Simulation summary

[r²SCAN] AgHg2GaS4 (#121): rms displacement at 298 K (S, c) = 0.130 Å, rms displacement at 298 K (S, perpendicular to c) = 0.129 Å
[r²SCAN] Cu2MnHfS4 (I-42m): rms displacement at 298 K (S, c) = 0.110 Å, rms displacement at 298 K (S, perpendicular to c) = 0.119 Å
[r²SCAN] TbB3O6 (#60): rms displacement at 298 K (Tb, a) = 0.078 Å, rms displacement at 298 K (Tb, b) = 0.064 Å, rms displacement at 298 K (Tb, c) = 0.058 Å, rms displacement at 298 K (B, a) = 0.067 Å, rms displacement at 298 K (B, b) = 0.074 Å, rms displacement at 298 K (B, c) = 0.063 Å
[r²SCAN+U] Y2MgMnO6 (#14): rms displacement at 298 K (Mn, a) = 0.052 Å, rms displacement at 298 K (Mn, b) = 0.052 Å, rms displacement at 298 K (Mn, c) = 0.052 Å, rms displacement at 298 K (O, a) = 0.072 Å, rms displacement at 298 K (O, b) = 0.070 Å, rms displacement at 298 K (O, c) = 0.072 Å
[r²SCAN] ZnBeS2 (#156): rms displacement at 298 K (Zn, c) = 0.089 Å, rms displacement at 298 K (Zn, perpendicular to c) = 0.096 Å, rms displacement at 298 K (Be, c) = 0.091 Å, rms displacement at 298 K (Be, perpendicular to c) = 0.096 Å, rms displacement at 298 K (S, c) = 0.077 Å, rms displacement at 298 K (S, perpendicular to c) = 0.082 Å
[r²SCAN] LaRu2As2 (#139): rms displacement at 298 K (La, c) = 0.097 Å, rms displacement at 298 K (La, perpendicular to c) = 0.088 Å, rms displacement at 298 K (Ru, c) = 0.156 Å, rms displacement at 298 K (Ru, perpendicular to c) = 0.065 Å, rms displacement at 298 K (As, c) = 0.105 Å, rms displacement at 298 K (As, perpendicular to c) = 0.095 Å
[r²SCAN+rVV10] C4H4CuN4O6 (Pmna): rms displacement at 298 K (O, a) = 0.236 Å, rms displacement at 298 K (O, b) = 0.152 Å, rms displacement at 298 K (O, c) = 0.141 Å, rms displacement at 298 K (N, a) = 0.139 Å, rms displacement at 298 K (N, b) = 0.139 Å, rms displacement at 298 K (N, c) = 0.131 Å
[r²SCAN+U] Y2MnF8 (#12): rms displacement at 298 K (Y, a) = 0.082 Å, rms displacement at 298 K (Y, b) = 0.063 Å, rms displacement at 298 K (Y, c) = 0.071 Å, rms displacement at 298 K (Mn, a) = 0.142 Å, rms displacement at 298 K (Mn, b) = 0.081 Å, rms displacement at 298 K (Mn, c) = 0.092 Å
[r²SCAN+rVV10] NaBa3TaS6 (R-3c): rms displacement at 298 K (Na, c) = 0.108 Å, rms displacement at 298 K (Na, perpendicular to c) = 0.146 Å, rms displacement at 298 K (Ba, c) = 0.105 Å, rms displacement at 298 K (Ba, perpendicular to c) = 0.099 Å, rms displacement at 298 K (Ta, c) = 0.092 Å, rms displacement at 298 K (Ta, perpendicular to c) = 0.088 Å
[r²SCAN+rVV10] AlPoBr (P21/c): rms displacement at 298 K (Br, a) = 0.183 Å, rms displacement at 298 K (Br, b) = 0.164 Å, rms displacement at 298 K (Br, c) = 0.202 Å
[r²SCAN] K4Be3O5 (#15): rms displacement at 298 K (K, a) = 0.128 Å, rms displacement at 298 K (K, b) = 0.137 Å, rms displacement at 298 K (K, c) = 0.128 Å, rms displacement at 298 K (Be, a) = 0.105 Å, rms displacement at 298 K (Be, b) = 0.078 Å, rms displacement at 298 K (Be, c) = 0.115 Å
[r²SCAN+rVV10] SrCaMgAs2 (#36): rms displacement at 298 K (Sr, a) = 0.099 Å, rms displacement at 298 K (Sr, b) = 0.095 Å, rms displacement at 298 K (Sr, c) = 0.139 Å, rms displacement at 298 K (Ca, a) = 0.096 Å, rms displacement at 298 K (Ca, b) = 0.113 Å, rms displacement at 298 K (Ca, c) = 0.090 Å
[r²SCAN] EuCuAs (#194): rms displacement at 298 K (Eu, c) = 0.087 Å, rms displacement at 298 K (Eu, perpendicular to c) = 0.090 Å, rms displacement at 298 K (Cu, c) = 0.111 Å, rms displacement at 298 K (Cu, perpendicular to c) = 0.087 Å, rms displacement at 298 K (As, c) = 0.106 Å, rms displacement at 298 K (As, perpendicular to c) = 0.074 Å
[r²SCAN+rVV10] CrPSe3S (#12): rms displacement at 298 K (Cr, a) = 0.083 Å, rms displacement at 298 K (Cr, b) = 0.092 Å, rms displacement at 298 K (Cr, c) = 0.115 Å, rms displacement at 298 K (P, a) = 0.082 Å, rms displacement at 298 K (P, b) = 0.100 Å, rms displacement at 298 K (P, c) = 0.114 Å
[r²SCAN] Ca3GaP3 (#64): rms displacement at 298 K (P, a) = 0.094 Å, rms displacement at 298 K (P, b) = 0.102 Å, rms displacement at 298 K (P, c) = 0.093 Å
[r²SCAN] YAB (YAl3(BO3)4): rms displacement at 298 K (O, c) = 0.079 Å, rms displacement at 298 K (O, perpendicular to c) = 0.068 Å